Simulation summary

Compound, Case, Method, Remark, Segregation energy from the ninth atomic layer to the third atomic layer (between the dimer rows) (negative if favourable) [eV], Segregation energy from the ninth atomic layer to the fourth atomic layer (under a dimer row) (negative if favourable) [eV]
"clean strained Ge(001)-(2×1), ε∥ = −3.0%", "neutral S atom on Ge's site, 1.20 nm² surface cell", RPBE//r2SCAN+rVV10, r2SCAN+rVV10 missed its lab check; includes a rearrangement of the surface; the dopant has lost some of that site's bonds, -0.61, -1.06